First-principles data

Sc5Zn4Al (110) [P4/mmm], 9.3-Å-thick slab
functional: HSE06
density of states within about 0.2 eV of the Fermi level: 0.858 states/eV per atom

BaIr [P63/mmc]
functional: HSE06
density of states within about 0.4 eV of the Fermi level: 0.980 states/eV per atom